DFT results

formula; symmetry; system; method; remark; result; experiment
stannite Cu2ZnSiTe4; I-42m; -; phonons at Γ and the response to a field (r2SCAN); -; "static dielectric constant used in AMSET 12.9; effective polar phonon frequency in energy units 24 meV"; -
Hf2Ti2N3; C2/m; -; r2SCAN; -; "ω_p,mid/ω_p,max (principal values) 0.90; solar absorptance of a flat surface 44 %; visible light transmittance of a film 200 nm thick 0.00 %; negative of the ratio of the real to the imaginary part of the permittivity at 555 nm 0.00; power reflection coefficient at 555 nm 50 %; polarised reflectance contrast ΔR at 555 nm 4 points"; -
LiCuGa2S4; I-4; -; r2SCAN; -; volume per atom 19.1 Å³/atom; -
Hf3CSb; Cmcm; -; r2SCAN with the coupling to phonons; -; r2SCAN Sommerfeld coefficient 6.18 mJ/(mol K²); -
Ca2PBr; R-3m; -; r2SCAN+rVV10; -; magnetization M 0.00 μB/atom; -
zinc-blende GaAs; F-43m; temperature: 600; r2SCAN; -; κ_ph ∥ c (600 K, BTE, r2SCAN) 19.43 W/(m K); -
AgIn5Se8; P-42m; temperature: 300; Boltzmann equation in the hybrid HSE06; -; "mean phonon thermal conductivity at 300 K from Boltzmann transport with the HSE06 hybrid functional 2.53 W/(m K); HSE06 Boltzmann-transport lattice thermal conductivity κ_l along the poorest-conducting direction at 300 K 1.47 W/(m K); highest-to-lowest directional ratio of lattice thermal conductivity κ_l at 300 K obtained by solving the BTE with HSE06 2.08; avg. phonon linewidth/frequency (300 K, BTE, HSE06) 1.92 %; coherence fraction κ_C/κ_L at 300 K (HSE06, BTE) 4.04 %"; -
chalcopyrite BeSnAs2; I-42d; -; PBEsol, with HSE06's band energies; -; "relative contribution of acoustic phonons to the resistivity for conduction electrons, to the nearest 5 per cent 0.00 %; electron transport relaxation time τ_e 63 fs; μ_e (best axis, full e–ph matrix elements) 470 cm²/(V s); abs(S) at n_e = 10¹⁸ cm⁻³ (same model) 390 μV/K; n-type density-of-states effective mass from HSE06 bands 0.68 mₑ; acoustic scattering fraction of the p-type resistivity ρ_ac/ρ (nearest 5%) 5 %"; -
CdBeS2; I-42d; carriers: electrons; PBEsol, with the gap widened to HSE06's; -; "ε_∞ (scissor-corrected to the HSE06 gap) 5.2; total (electronic + ionic) dielectric constant with the gap shifted to that of HSE06 8.8"; -
Ti4Se; P2/c; -; r2SCAN; -; "shear elastic modulus 37 GPa; Young's modulus of elasticity 100 GPa"; -
Rb2HgSnS4; C2; -; DD-RSH-CAM with spin-orbit coupling; -; calculated E_g^dir − E_g (DD-RSH-CAM) 0.09 eV; -
chalcopyrite ZnGeP2; -; -; AMSET without the carriers' screening of phonons (r2SCAN's bands fitted to HSE06's, with spin-orbit coupling); -; "μ_h (AMSET, 900 K) 67 cm²/(V s); p-type Seebeck coefficient S (10¹⁹ cm⁻³, 900 K, AMSET) 479 μV/K; second-best-axis μ_p at 900 K computed with AMSET 65 cm²/(V s); polar optical phonon scattering rate of holes in the pure crystal at 900 K 46.1 per ps; polar optical phonon (POP) fraction of intrinsic hole scattering at 900 K 83 %; σ (p = 10¹⁹ cm⁻³, 900 K, AMSET) 76 S/cm"; -
Mg2CdZn2Se5; C2; temperature: 900, bands: hse06, carriers: electrons, doping: 19; strained cells' levels (r2SCAN, without spin-orbit coupling); -; electron DP constant 4.4 eV; -
Fe4AlGe; P3m1; -; r2SCAN; -; volume per atom 12.3 Å³/atom; -
cation-ordered wurtzite Zn3WN4; -; -; TASK; -; calculated min. direct gap minus E_g (TASK mGGA) 0.21 eV; -
Al2SiTe; I-42d; -; AMSET without the carriers' screening of phonons (r2SCAN's bands fitted to HSE06's, with spin-orbit coupling); -; "μ_h (AMSET, 900 K) 35 cm²/(V s); maximum p-type power factor at 900 K from AMSET 43.4 μW/(cm K²); p-type Seebeck coefficient S (10¹⁹ cm⁻³, 900 K, AMSET) 464 μV/K; p-type zT_max at 900 K for an assumed κ_lat 1.53; second-best-axis μ_p at 900 K computed with AMSET 38 cm²/(V s); polar optical phonon scattering rate of holes in the pure crystal at 900 K 71.6 per ps"; -
Ru2Si; Pnma; -; G₀W₀@r2SCAN; -; "G0W0 quasiparticle lifetime of electrons 2 eV above the Fermi level 4.6 fs; inelastic mean free path (IMFP) of 2 eV electrons from G₀W₀ 1.6 nm; inelastic mean free path (IMFP) of 5 eV electrons from G₀W₀ 1.1 nm; τ_h at 2 eV (G₀W₀) 3.4 fs; inelastic mean free path (IMFP) of 2 eV holes from G₀W₀ 0.8 nm"; -
Cu3AsSe2S2; C2; -; B3LYP; -; volume per atom 21.1 Å³/atom; -
B1 HfC; -; -; anisotropic Eliashberg theory in r2SCAN; -; r2SCAN superconducting critical temperature from the anisotropic Eliashberg equations 0.0 K; -
Ca2Sn3O8; C2/m; -; Meep, on r2SCAN with the gap of HSE06; -; "wire-grid extinction ratio (ER) at λ = 248 nm 1.6 dB; TM transmittance of the wire-grid polarizer at 248 nm 93 %"; -
Sc8CN3; R-3m; -; phonons alone in r2SCAN, at 300 K; -; "electronic mean free path ℓ at T = 300 K from r²SCAN, with any spin–orbit coupling correction included 6.2 nm; phonon-limited electrical resistivity at 300 K 26.44 μΩ·cm"; -
BaBS3; P2_1/c; -; HSE06, on the structure from r2SCAN+rVV10, of the electrons alone, at long wavelengths; -; "birefringence Δn calculated with HSE06 0.442; refractive index n (HSE06) 1.995"; -
PrP3O9·5H2O; P-1; -; HSE06; 4f levels left out; calculated band gap 7.38 eV; -
As2Se3; P2_1/c; temperature: 300; HSE06+D3; -; lattice part of the thermal conductivity parallel to c at 300 K (Boltzmann transport theory, HSE06 hybrid DFT) 3.48 W/(m K); As2Se3 (phase not stated): thermal conductivity = 1.4 W/(m K) (polycrystal, 300 K, approximate value)
monoclinic Y2O3; C2/m; -; r2SCAN; -; formation enthalpy -3.84 eV atom⁻¹; Y2O3 (cubic, Ia-3): formation enthalpy = -455.4 kcal/mol (298 K)
ScZrN2; R-3m; spin-orbit: if heavy; r2SCAN; -; "lowest principal value of ρ_e-ph at 300 K from r2SCAN with any correction for spin-orbit interaction 13.16 μΩ·cm; ρ_max/ρ_min over directions (r2SCAN, SOC-corrected where applicable) 1.07; phonon-limited resistivity at 77 K from the Ziman formula (r2SCAN, including any spin-orbit correction) 0.74 μΩ·cm; r2SCAN phonon-limited temperature coefficient of resistivity α at 300 K with any correction for spin-orbit coupling 0.475 % per K; electron Drude lifetime τ_D at T = 300 K from r2SCAN, with spin–orbit correction if any 8.5 fs; Drude plasma frequency from r2SCAN, SOC-corrected where applicable 6.55 eV"; -
YTaB4; P6/mmm; -; r2SCAN; -; magnetization M 0.00 μB/atom; -
La2MgMnO6; R-3; gap: HSE06, wavelength: 193, thickness: 500; r2SCAN+U with independent particles and HSE06's gap, at long wavelengths; -; "n(0) (IPA) 2.19; independent-particle birefringence Δn in the long-wavelength limit 0.039"; -
MgV2O5; Cmcm; -; r2SCAN+U, with HSE06's ε∞; -; "highest zone-centre vibrational frequency including the LO shift 1091 cm-1; static birefringence 0.53"; -
MgGeO3 ilmenite; -; -; PBEsol, with the gap widened to HSE06's; -; "ε_∞ (scissor-corrected to the HSE06 gap) 3.4; total (electronic + ionic) dielectric constant with the gap shifted to that of HSE06 11.4"; -
Y2Mo3Ge4; Pnma; (101) slab; r2SCAN; -; surface energy 1.54 J/m^2; -
LaNbSi3; P63/mmc; wavelength: 633, thickness: 10; PBEsol; -; "lowest plasma energy ħω_p over all polarisations 2.85 eV; ω_p,mid/ω_p,max (principal values) 0.83; power reflection coefficient at 633 nm 50 %; negative of the ratio of the real to the imaginary part of the permittivity at 633 nm 0.00; CIE L* 77; a* 0.00"; -